- orthorhombic MgGa$_3$Al$_2$ (space group No. 65): r2SCAN shear modulus 17.8 GPa, Young's modulus 48.9 GPa, Poisson ratio 0.37, density 4.62 g/cm³, hydrostatic bulk modulus 64.5 GPa, universal anisotropy index 0.30
- orthorhombic Sr$_3$MnN$_3$ (space group No. 63): r2SCAN shear modulus 41.3 GPa, Young's modulus 105 GPa, Poisson ratio 0.27, density 4.77 g/cm³, hydrostatic bulk modulus 77.4 GPa, universal anisotropy index 0.35